DFT results

r2SCAN gives a Na2AgZn2TaO6(11-1) slab [C2/m] a surface formation energy of 0.69 J/m².
r2SCAN gives the (100) face of indium tantalum oxide InTaO4 [I41md] a surface formation energy of 0.88 J/m².
r2SCAN predicts that a Pm2Zr2O7 pyrochlore(331) slab has a surface formation energy of 1.29 J/m².
r2SCAN predicts that a Li2CuSnBS5(401) slab [C2221] has a surface formation energy of 0.34 J/m².
r2SCAN predicts that the (001) surface of Cd3SiO5 [P4/nmm] has a surface formation energy of 1.19 J/m².
r2SCAN predicts that the (102) face of strontium protactinium nitride Sr2PaN3 [Fddd] has a surface formation energy of 0.90 J/m².
r2SCAN+rVV10 gives a Rb4Sc3Sb3Se8(0001) slab [P-3m1] (remark: may be polar) a surface formation energy of 0.92 J/m².
r2SCAN+rVV10 gives an intermetallic Sr4Bi3(611) slab [I-43d] a surface formation energy of 0.62 J/m².
r2SCAN+rVV10 predicts that the (001) face of copper magnesium indium selenide CuMg2InSe4 [Cm] has a surface formation energy of 0.54 J/m².
r2SCAN predicts that the (001) surface of Ca5Y4Ge10 [Amm2] (another cut) has a surface formation energy of 0.54 J/m².
r2SCAN gives the (015) surface of Ti2W3N5 [Amm2] a surface formation energy of 2.59 J/m².
r2SCAN predicts that an In3P6N13(0001) slab [R3m] (remark: may be polar) has a surface formation energy of 1.90 J/m².
r2SCAN predicts that the (10-17) surface of CoAlO3 [R32] (no spin) (remark: may be polar) has a surface formation energy of 2.59 J/m².
r2SCAN gives the (130) surface of Mg2ZnO3 [Immm] a surface formation energy of 1.00 J/m².
r2SCAN+rVV10 gives the (100) surface of La4AsP3 [Pm-3m] a surface formation energy of 0.80 J/m².
r2SCAN gives an intermetallic Au2Zn(01-11) slab [P-3m1] a surface formation energy of 0.74 J/m².
r2SCAN predicts that the (201) face of titanium iridium germanide TiIrGe [Pnma] (remark: perhaps lowered by a distortion) has a surface formation energy of 1.87 J/m².
r2SCAN gives a Ti5Si3O(0001) slab [P63/mcm] a surface formation energy of 2.15 J/m².
r2SCAN gives the (11-2) face of vanadium nickel silicide V3Ni10Si [C2/m] a surface formation energy of 2.20 J/m².
r2SCAN predicts that the (011) face of bismuth copper chloride BiCuCl4 [P21/c] (remark: perhaps lowered by a distortion) has a surface formation energy of 0.07 J/m².
r2SCAN predicts that the (102) face of calcium ytterbium sulfide Ca3YbS4 [Pmmm] has a surface formation energy of 0.54 J/m².
r2SCAN predicts that the (1-21) face of palladium silicide Pd13Si2 [P-1] has a surface formation energy of 1.50 J/m².
r2SCAN+rVV10 predicts that an AgZn3Pd(PO4)3(11-1) slab [C2/c] has a surface formation energy of 1.10 J/m².
r2SCAN+U+rVV10 gives a T′-La2CuO4(102) slab (remark: may be polar) a surface formation energy of 1.26 J/m².
r2SCAN gives the (310) surface of HgZn2Si3As6 [Pna21] (remark: may be polar) a surface formation energy of 0.60 J/m².
r2SCAN predicts that a Zr4SnB2N2(001) slab [Pmmn] has a surface formation energy of 0.28 J/m².
r2SCAN predicts that an intermetallic ThAl2(105) slab [I41/amd] has a surface formation energy of 1.47 J/m².
r2SCAN gives a CuAl3P2Se2(001) slab [P-4m2] (remark: may be polar) a surface formation energy of 1.22 J/m².
r2SCAN predicts that an intermetallic Mg17Ga12(310) slab [I-43m] has a surface formation energy of 0.70 J/m².
r2SCAN predicts that an intermetallic LaSc8Mg23(100) slab [P4/mmm] has a surface formation energy of 0.97 J/m².
r2SCAN predicts that a perovskite CdTiO3(001) slab [Pnma] has a surface formation energy of 1.07 J/m².
r2SCAN gives an intermetallic Zr3In(114) slab [I4/mmm] a surface formation energy of 1.75 J/m².